First-principles data

Task: estimate the SevenNet-l3i5 (machine-learned potential) result for Ru<sub>4</sub>GaGe<sub>3</sub> (space group No. 146).
Answer: volume 14.7 Å³ per atom

Q: What does HSE06 hybrid DFT give for Pt<sub>2</sub>FeNi (space group No. 44)?
A: The density of states N(E) averaged over approximately E<sub>F</sub> ± 0.2 eV is 0.306 states/eV per atom, the spin polarisation of the electronic states near the Fermi level is -17.89 % and the largest atomic spin magnetic moment is 3.538 Bohr magnetons.

Q: What does SevenNet-l3i5 (machine-learned potential) give for Nb<sub>2</sub>V<sub>3</sub>N<sub>5</sub> (space group No. 187)?
A: The volume is 9.7 Å³ per atom.

Q: What does DFT-LDA give for C<sub>4</sub>N<sub>5</sub>Se<sub>3</sub> (space group No. 2) (external pressure of 4.5 GPa)?
A: The volume is 11.8 Å³ per atom.

Task: estimate the HSE06 hybrid DFT result for CaFe2BiO6 (space group R3) (spins ferromagnetic).
Answer: largest atomic spin magnetic moment 4.015 Bohr magnetons

Q: What does DFT (PBEsol) give for Si<sub>2</sub>CP<sub>4</sub> (space group No. 41) (applied [010]–[100] shear of +1.8%)?
A: The density of states N(E) averaged over approximately E<sub>F</sub> ± 0.4 eV is 0.155 states/eV per atom, the energy difference ΔE with respect to the unstrained lattice is 0.114 meV atom⁻¹ and the stress in shear is 0.095 GPa.

Q: What does r2SCAN meta-GGA give for MoO<sub>3</sub> (space group No. 191)?
A: The density of states N(E) averaged over approximately E<sub>F</sub> ± 0.2 eV is 0.158 states/eV per atom and the average Fermi velocity is 5.998 10⁵ m/s.

Q: What does r2SCAN meta-GGA give for LiScPb<sub>2</sub>O<sub>6</sub> (space group No. 146) (remark: doubtful: two programs disagree under PBEsol)?
A: The c lattice constant is 14.60 Å.

Q: What does PET-MAD-S 1.6 (machine-learned potential) give for Po (space group No. 166)?
A: The bulk modulus is 44 GPa.

Task: estimate the SevenNet-0 (machine-learned potential) result for YTaO<sub>4</sub> (space group No. 115).
Answer: lowest zone-center optical phonon frequency (negative if imaginary) -133.2 cm⁻¹

Q: What does rev-vdW-DF2 give for CaAt<sub>2</sub> (space group No. 164)?
A: The calculated E<sub>g</sub> is 2.89 eV.

Q: What does r²SCAN+D3(BJ) give for Hf<sub>3</sub>PtS<sub>2</sub>Se<sub>6</sub> (space group No. 10) (-1% uniaxial deformation along [010])?
A: The calculated E<sub>g</sub> is 0.49 eV.

Task: estimate the rev-vdW-DF2 result for PBr<sub>2</sub> (space group No. 2).
Answer: calculated E<sub>g</sub> 1.81 eV

Q: What does WC give for B11 TiAg (space group No. 129)?
A: The density of states N(E) averaged over approximately E<sub>F</sub> ± 0.2 eV is 0.564 states/eV per atom.

Task: estimate the OFR2 result for Ti<sub>4</sub>AlC<sub>2</sub>S (space group No. 187).
Answer: volume 13.1 Å³ per atom

Q: What does DD-RSH-CAM give for CO2 (space group Pa-3) (at 6 GPa)?
A: The calculated lowest direct bandgap is 12.40 eV.

Q: What does HSE06 hybrid DFT give for In<sub>3</sub>Ga<sub>2</sub>Sb<sub>4</sub>As (space group No. 119)?
A: The calculated E<sub>g</sub> is 0.20 eV.

Q: What does DFT (PBEsol) give for Ti<sub>2</sub>Mn<sub>2</sub>Ni<sub>2</sub>GaAl (space group No. 115)?
A: The shear modulus (VRH average) is 96.15 GPa, the polycrystalline Young's modulus (Hill) is 247.0 GPa, the C<sub>11</sub> is 325.2 GPa, the C<sub>12</sub> is 111.4 GPa, the C<sub>13</sub> is 136.5 GPa and the C<sub>33</sub> is 300.7 GPa.

Q: What does WC give for TaTi3C2Ge2 (space group Pmm2) (+1.6% uniaxial strain along [001])?
A: The 589 nm reflectivity is 47.30 %, the refractive index at 589 nm is 3.744, the 589 nm extinction coefficient is 2.432, the refractive index at 193 nm is 1.394 and the 193 nm extinction coefficient is 2.447.

Q: What does r2SCAN meta-GGA give for FeCo5Al4 (space group P4/mmm)?
A: The density of states N(E) averaged over approximately E<sub>F</sub> ± 0.2 eV is 0.252 states/eV per atom, the spin polarisation of the electronic states near the Fermi level is 42.79 % and the largest atomic spin magnetic moment is 2.998 Bohr magnetons.

Task: estimate the r2SCAN meta-GGA result for Au<sub>2</sub>ZnSiSe<sub>4</sub> (space group No. 31) (-3% strain along the [001] axis, no transverse cell relaxation).
Answer: average distance from each atom to its closest neighbor 2.355 Å, shortest bond length from Zn to its first coordination sphere 2.430 Å and largest Zn–ligand distance in the first coordination shell 2.867 Å

Task: estimate the DFT (PBEsol) result for FeCo<sub>6</sub>Ni<sub>2</sub> (space group No. 71).
Answer: volume 10.5 Å³ per atom

Task: estimate the DFT (PBEsol) result for SrLa2TiO6 (space group R-3).
Answer: hole effective mass m<sub>h</sub>* harmonically averaged over directions 1.537 mₑ, shear modulus (VRH average) 47.92 GPa, polycrystalline Young's modulus (Hill) 124.7 GPa, C<sub>11</sub> 221.2 GPa and C<sub>12</sub> 94.51 GPa

Task: estimate the PBEsol+DMFT result for RuCuAl<sub>3</sub> (space group No. 107).
Answer: maximum PM-phase persistent d-shell moment 0.055 Bohr magnetons, largest instantaneous d-shell moment m<sub>inst</sub> 1.366 Bohr magnetons and QP mass enhancement 1.040

Task: estimate the r2SCAN meta-GGA result for BaAu2HfSe4 (space group I222) (remark: without LO-TO splitting).
Answer: highest Γ-point phonon frequency 235 cm⁻¹

Q: What does DFT (PBEsol) give for Li<sub>3</sub>Ag<sub>2</sub>Cu (space group No. 38) (under biaxial strain of -3% in the (001) plane)?
A: The density of states N(E) averaged over approximately E<sub>F</sub> ± 0.2 eV is 0.328 states/eV per atom and the average in-plane stress (tensile positive) is -2.934 GPa.

Q: What does r²SCAN+D3(BJ) give for Ga<sub>8</sub>P<sub>4</sub>As<sub>3</sub>Sb (space group No. 156) (remark: doubtful: the gap is so narrow that the bands may be crossed or inverted)?
A: The calculated E<sub>g</sub> is 0.10 eV.

Task: estimate the r2SCAN meta-GGA result for MgCd<sub>2</sub>Zn<sub>2</sub>O<sub>5</sub> (space group No. 119) ((001) in-plane biaxial strain of +1.6%, no out-of-plane cell relaxation).
Answer: energy at which optical absorption first reaches 10 per micrometre 2.540 eV, 589 nm reflectivity 13.12 %, refractive index at 589 nm 2.046, 589 nm extinction coefficient 0.376, refractive index at 193 nm 1.877 and 193 nm extinction coefficient 0.569

Measurements on Al2Cu (Al2Cu type, I4/mcm) find a band gap of 0 eV (a metal, no gap).
Task: estimate the N12-SX result for Al<sub>2</sub>Cu (space group No. 141).
Answer: calculated E<sub>g</sub> 0.00 eV

Task: estimate the DFT (PBEsol) result for Hf2ZrNi4Ge2Si2 (space group Immm) (remark: without LO-TO splitting).
Answer: highest Γ-point phonon frequency 410 cm⁻¹

Task: estimate the DFT (PBEsol) result for Cs<sub>2</sub>LiMnI<sub>6</sub> (space group No. 164).
Answer: density of states N(E) averaged over approximately E<sub>F</sub> ± 0.2 eV 0.255 states/eV per atom, spin polarisation of the electronic states near the Fermi level 99.99 % and largest atomic spin magnetic moment 3.831 Bohr magnetons

Task: estimate the r2SCAN meta-GGA result for LaYSbP (space group No. 160).
Answer: ρ 5.497 g/cm^3, average distance from each atom to its closest neighbor 2.995 Å, a 4.314 Å, c lattice constant 21.40 Å and mean distance d<sub>avg</sub> of the 6 nearest atoms from the P site 2.977 Å